{"compound": "reaction Al(dmap)(CH3)* → Al(CH3)* + dmap* on Al/Cu-terminated η2-CuAl(001) (axes b < c < a)", "system": "dmap: 1-dimethylamino-2-propoxide", "method": "RPBE//rev-vdW-DF2", "remark": "this method puts whole depositions too far uphill", "energy of reaction with all species adsorbed separately [eV]": 0.30}
{"compound": "heavily Te-doped GaAlAs2 (P-4m2) with 1.56% substitution on the As sublattice (3.4×10²⁰ cm⁻³)", "system": "long-range-ordered alloy, regularly spaced neutral dopants, constrained to the pristine r2SCAN cell, no SO coupling", "method": "DFT (r2SCAN)", "remark": "the same calculation in HSE06 missed its lab check", "calculated change in the gap between the host-like VBM and CBM on doping [eV]": 0.000}
{"compound": "B-Nb2O5", "system": "Au-for-Nb substitution, chemical potentials referenced to the elemental phases", "method": "rev-vdW-DF2 with HSE06 band edges", "remark": "not checked against measurements", "E_form (E_F at midgap) [eV]": 11.21, "lowest-formation-energy charge state at midgap [e]": 0.00}
{"compound": "GaN", "space_group": "P6_3mc", "system": "decohesion at a (10-10) layer of interstitial hydrogen atoms, WZ phase, H coverage of the plane 3.02 nm⁻² = 1 per 2 primitive surface cells, cell charge q = 0, interlayer distance at the cut 1.84 Å, both surfaces Ga–N terminated", "method": "DFT (r2SCAN)", "remark": "not checked against measurements", "change in relaxed work of separation per H atom (bulk-to-surface segregation energy, negative if embrittling) [eV]": -3.51, "relative change in relaxed cleavage energy compared with the pristine crystal [%]": -45.8, "Griffith work of fracture after relaxation (both fracture surfaces together) [J/m²]": 2.01}
{"compound": "Mn-for-Ni substitution at the Σ7 [-111] (321) symmetrical tilt GB of NiAl (CsCl prototype)", "system": "1.09 solutes per nm² of boundary", "method": "DFT (r2SCAN)", "remark": "not checked against measurements", "E_seg at the most stable site vs. the same site type in bulk NiAl (negative if bound) [eV]": -0.56}
{"compound": "monoclinic ZrO2", "space_group": "P21/c", "system": "C on O's site next to Cl on O's site, charge 0, spin 1/2, on the O site with 4 Zr at a mean 2.21 Å and the O site with 3 Zr at a mean 2.09 Å, about C1 symmetry, nucleus: O with 3 Zr at 2.04 to 2.18 Å, 4.27 Å from the atom with the most spin", "method": "r²SCAN on HSE06 geometries", "remark": "this charge is never the stable one; in a test radical the isotropic part was over 25% off the all-electron value", "isotropic ¹⁷O HFCC [MHz]": -5.49, "¹⁷O anisotropic HFCC A_aniso (A∥ = A_iso + 2A_aniso) [MHz]": -2.62}
{"compound": "amorphous Si2N2O surface bearing 1.7 NH2, 3.4 OH and 3.4 NH nm⁻²", "system": "O atom (bonded to H and C; donating an H bond to O) of intact adsorbed hexafluoroacetylacetone (enol), θ = 0.85 nm⁻²", "method": "PBEsol ΔSCF on r²SCAN+rVV10 geometries", "remark": "its lab check passed, but had no case like this; one small patch, and a learned potential made the glass; the surface is metastable, as it has a lower form; at best metastable, as a reacted form is lower", "O 1s core ionization energy (relative to the vacuum level of the surface with no adsorbate, calibrated using one experimental peak) [eV]": 537.69, "binding energy offset of the oxygen 1s photoemission peak from the substrate's own peak [eV]": 1.34}
{"compound": "Pd2Si", "space_group": "P-62m", "system": "Pt migration by the interstitial mechanism", "method": "RPBE on r²SCAN geometries", "remark": "not checked against measurements", "true interstitial energy above the ground-state configuration on a host lattice site [eV]": 0.07}
{"compound": "4H-SiC", "space_group": "P63mc", "system": "B on C's site next to Mg on Si's site, in its lowest form at each charge", "method": "DFT (r2SCAN)", "remark": "not checked against measurements", "lowest eigenvalue of the elastic dipole tensor in charge state -1, with the Fermi level at the VBM (positive for lattice expansion) [eV]": 5.4, "elastic dipole P_mid (intermediate eigenvalue, positive for outward expansion of the crystal), charge -1, E_F = VBM [eV]": 19.1, "elastic dipole tensor, max. principal value (q = -1, E_F at VBM, > 0 for expansion) [eV]": 24.1}
{"compound": "(0001) face of bare titanium", "system": "ordered monolayer of the phosphonic acid C10H6F17O3P (R-PO(OH)2 → RPO3H* + ½ H2, R = 1H,1H,2H,2H-perfluorodecyl), 2.25 molecules/nm², 1 per cell", "method": "r²SCAN+rVV10 on rev-vdW-DF2 geometries", "remark": "not checked against measurements; r2SCAN+rVV10's magnetism here may be an artefact; without spin, though the layer may be magnetic", "per-molecule reaction energy ΔE_r (from the uncoated surface and gaseous reactant, ΔE_r < 0 favorable) [eV]": -5.45}
{"compound": "α-Al2O3", "system": "Ge–C defect pair (Ge_Al–C_O), charge +1, spin 1, about C1 symmetry, nucleus: Al with 5 O at 1.84 to 1.97 Å and 1 C at 1.98 Å, 1.98 Å from the atom with the most spin", "method": "hybrid DFT (HSE06)", "remark": "the isotropic part lacks core polarization", "principal ²⁷Al hyperfine coupling of smallest magnitude [MHz]": 12.2, "aluminum-27 A-tensor principal value ranked second by magnitude [MHz]": 12.5, "principal ²⁷Al hyperfine coupling of largest magnitude [MHz]": 27.9}
{"compound": "(Zn, Zr)-codoped w-AlN with Zn on 8.33% and Zr on 8.33% of cation sites", "system": "(0001) film, 0% biaxial strain, Al40Zn4Zr4N48 SQS cell, homogeneous polarization switching via the h-BN-like structure", "method": "r²SCAN+rVV10", "cell volume per cation at the saddle point [Å3]": 19.71, "(c/a)_TS": 1.436, "calculated VBM–CBM gap (at the transition state) [eV]": 2.18}